Simulation summary

Task: estimate the SevenNet-0 (machine-learned potential) result for the (010) surface of Sc3AsTe3 (P21/m) (3.9 Å film).
Answer: surface energy 0.53 J/m2

Task: estimate the DFT (r2SCAN) result for SrPt2In2 (P-1).
Answer: lattice constant a 4.604 Å, lattice constant b 4.874 Å and lattice constant c 10.47 Å

Task: estimate the r²SCAN+rVV10 result for La2MnIr3 (R-3m).
Answer: density of states within about 0.4 eV of the Fermi level 0.643 states/eV per atom, spin polarisation near the Fermi level -6.43 % and largest spin moment on one atom 3.704 μB

Q: What does HISS give for SrPd2Ga (R-3m)?
A: The density of states within about 0.4 eV of the Fermi level is 0.329 states/eV per atom.

Task: estimate the DFT (r2SCAN) result for the (100) surface of MgZrRh (P4/nmm) (16.2 Å film).
Answer: density of states within about 0.2 eV of the Fermi level 0.606 states/eV per atom

Task: estimate the HSEsol result for a La<sub>3</sub>SrZn<sub>2</sub>(101) slab (P4/mmm, tetragonal) (7.2 Å thick film) (remark: doubtful).
Answer: density of states within about 0.2 eV of the Fermi level 0.998 states/eV per atom

Task: estimate the MS1 result for Ge<sub>2</sub>W (I4/mmm, tetragonal).
Answer: density of states within about 0.4 eV of the Fermi level 0.260 states/eV per atom

Task: estimate the optB88-vdW result for a neutral Mo interstitial (Mo<sub>i</sub>) in Mo<sub>2</sub>NbReS<sub>8</sub> (Pmm2, orthorhombic) (supercell of 24 atoms) (remark: doubtful: the cells may differ in a second way, such as a distortion that only some of them made, so their differences needn't come from the stated change).
Answer: density of states within about 0.4 eV of the Fermi level 0.348 states/eV per atom

Q: What does DFT (PBEsol) give for a neutral vacant Bi site (VBi) in As<sub>3</sub>Bi (R-3m, rhombohedral) (supercell of 32 atoms)?
A: The mean outward shift of the defect site's first shell of neighbours is -0.067 Å and the largest shift of a host atom is 0.120 Å.

Q: What does BEEF-vdW give for CoCu<sub>5</sub>Y<sub>6</sub> (Immm, orthorhombic) (remark: doubtful: it includes the strain energy of another functional's geometry)?
A: The formation energy is -0.25 eV/atom.

Q: What does TASK give for a two-dimensional structure of ordered HfS<sub>0.5</sub>Se<sub>1.5</sub> (P2<sub>1</sub>/m, monoclinic) (1L)?
A: The ionization potential is 6.16 eV.

Task: estimate the GAM result for a BaBiCdF(100) slab (P4/nmm, tetragonal) (4.6 Å thick film).
Answer: ionization potential 3.20 eV